formula	case	method	remark	result
interstitial oxygen near the interface between amorphous HfO2 and the underlying amorphous In3GaZn2O8	1.0 Å into the amorphous HfO2 from interface 1, bonded to 1 In + 2 O at charge +2, bonded to 1 Hf + 1 In + 1 Zn at charge -2	HSE	one site in one model; a metastable level; the glass itself may hold the carrier; this method missed its lab check	(0/-1) charge transition level above the VBM of amorphous In3GaZn2O8 1.98 eV; conduction band minimum of amorphous In3GaZn2O8 minus the (0/-1) charge transition level 0.28 eV; (0/-1) charge transition level above the VBM of amorphous HfO2 2.41 eV; conduction band minimum of amorphous HfO2 minus the (0/-1) charge transition level 3.15 eV
interstitial hydrogen near the interface between amorphous Al2O3 and the underlying amorphous In3GaZn2O8	site in a-In3GaZn2O8 at 0.5 Å from interface no. 1, bound to 1 O in the +1 state and to 1 In plus 1 Zn in the -1 state	HSE	one site in one model; one charge is only metastable; its depth differs with its charge; this method missed its lab check	(+1/0) charge transition level above the VBM of amorphous In3GaZn2O8 5.13 eV; conduction band minimum of amorphous In3GaZn2O8 minus the (+1/0) charge transition level -2.86 eV; (+1/0) charge transition level above the VBM of amorphous Al2O3 4.96 eV; conduction band minimum of amorphous Al2O3 minus the (+1/0) charge transition level 0.48 eV; (+1/-1) charge transition level above the VBM of amorphous In3GaZn2O8 3.29 eV; conduction band minimum of amorphous In3GaZn2O8 minus the (+1/-1) charge transition level -1.02 eV